Computed values

[LAK ΔSCF on r²SCAN geometries] amorphous InGaZnO_x (In/Ga/Zn molar ratio 2/3/1), In atom (neighbours O at 2.08, 2.12, 2.15 and 2.30 Å; H at 1.82 Å; nearest metal Ga at 3.18 Å; 1.82 Å from the defect) at an O vacancy holding two H (charge 0; as two H on metals; the missing O was bonded to 2 In and 2 Ga; nearest metals Ga at 2.2 Å, In at 2.3 Å, In at 2.4 Å, Ga at 2.5 Å and In at 3.4 Å) (remark: not checked against measurements; a learned potential made the glass): In 3d core-level binding energy shift relative to the In average in the defect-free film = -0.12 eV
[r²SCAN ΔSCF] amorphous In-Ga-Zn oxide (In:Ga:Zn = 3:1:1), In atom (with a share of the trapped electrons; neighbours O at 2.11, 2.17, 2.40 and 2.42 Å; nearest metal Zn at 2.57 Å; 2.39 Å from the defect) at an O vacancy holding one H (charge -1; as H on metal; the missing O was bonded to 2 In and 2 Zn; nearest metals Zn at 1.7 Å, Zn at 1.9 Å, In at 2.4 Å, Zn at 2.5 Å and Ga at 3.2 Å) (remark: not checked against measurements; a learned potential made the glass; it may ionize in a larger cell; metals trap two of the electrons, and in HSE06 such forms are almost never as stable as charge +1; includes a lasting rearrangement of the glass; without the cell's charged background, about 0.2 eV higher per unit of positive charge): In 3d core-level binding energy shift relative to the In average in the defect-free film = -0.53 eV
[LAK ΔSCF on r²SCAN geometries] amorphous In-Ga-Zn oxide (In:Ga:Zn = 3:2:1), In atom (neighbours O at 2.05, 2.07, 2.14, 2.16 and 2.28 Å; nearest metal Ga at 2.85 Å; 2.43 Å from the defect) at an O vacancy (charge +2; the missing O was bonded to 4 In; nearest metals In at 2.4 Å, In at 2.4 Å, In at 2.6 Å, In at 2.7 Å and Ga at 3.3 Å) (remark: not checked against measurements; a learned potential made the glass; includes a lasting rearrangement of the glass; without the cell's charged background, about 0.2 eV higher per unit of positive charge): In 3d core-level binding energy shift relative to the In average in the defect-free film = 0.37 eV
[LAK ΔSCF on r²SCAN geometries] amorphous InGaZnO_x (In/Ga/Zn molar ratio 2/1/1), nearest metal to an H on metal at an O vacancy holding two H (charge 0) (remark: not checked against measurements; a learned potential made the glass; some sites include a lasting rearrangement of the glass): avg. ΔBE(In 3d) (8 In sites, vs. mean In BE of the defect-free film) = 0.21 eV, lowest In 3d binding energy shift among 8 In sites with respect to the In average in the defect-free film = -0.14 eV
[HSE06 ΔSCF on r²SCAN geometries] amorphous In-Zn oxide (In:Zn = 2:1), In atom (neighbours O at 2.04, 2.09, 2.15 and 2.38 Å; H at 1.80 Å; nearest metal In at 3.29 Å; 1.68 Å from the defect) at an O vacancy holding one H (charge +1; as H on metal; the missing O was bonded to 3 In; nearest metals In at 1.7 Å, In at 2.0 Å, In at 3.3 Å, Zn at 3.5 Å and In at 3.6 Å) (remark: not checked against measurements; a learned potential made the glass; includes a lasting rearrangement of the glass; without the cell's charged background, about 0.2 eV higher per unit of positive charge): In 3d core-level binding energy shift relative to the In average in the defect-free film = -0.12 eV
[HSE06 ΔSCF on r²SCAN geometries] amorphous InGaZnO4 (cooled at 3 K/ps), In atom (with a share of the trapped electrons; neighbours O at 2.18, 2.21 and 2.24 Å; nearest metal Ga at 2.66 Å; 1.88 Å from the defect) at an O vacancy holding one H (charge -1; as H on metal; the missing O was bonded to 1 In, 1 Ga and 1 Zn; nearest metals Ga at 1.6 Å, In at 1.9 Å, Zn at 1.9 Å, Ga at 3.2 Å and In at 3.5 Å) (remark: not checked against measurements; a learned potential made the glass; metals trap two of the electrons, and in HSE06 such forms are almost never as stable as charge +1; includes a lasting rearrangement of the glass; without the cell's charged background, about 0.2 eV higher per unit of positive charge): In 3d core-level binding energy shift relative to the In average in the defect-free film = -0.26 eV
[LAK ΔSCF on r²SCAN geometries] In2O3 with an amorphous structure, In atom (with a share of the trapped electrons; neighbours O at 2.08, 2.20, 2.23 and 2.27 Å; nearest metal In at 3.09 Å; 1.98 Å from the defect) at an O vacancy (charge 0; the missing O was bonded to 4 In; nearest metals In at 1.7 Å, In at 2.0 Å, In at 2.3 Å, In at 2.7 Å and In at 3.4 Å) (remark: not checked against measurements; a learned potential made the glass): In 3d core-level binding energy shift relative to the In average in the defect-free film = -0.14 eV
[HSE06 ΔSCF on r²SCAN geometries] indium zinc oxide (amorphous, 5 In per 1 Zn), In atom (with a share of the trapped electrons; neighbours O at 2.20, 2.24, 2.25 and 2.26 Å; nearest metal In at 2.98 Å; 2.81 Å from the defect) at interstitial H (charge -1; as a hydroxyl; nearest metals Zn at 2.5 Å, Zn at 2.7 Å, In at 2.8 Å, In at 2.8 Å and In at 2.9 Å) (remark: not checked against measurements; a learned potential made the glass; it may ionize in a larger cell; metals trap two of the electrons, and in HSE06 such forms are almost never as stable as charge +1; without the cell's charged background, about 0.2 eV higher per unit of positive charge): In 3d core-level binding energy shift relative to the In average in the defect-free film = 0.03 eV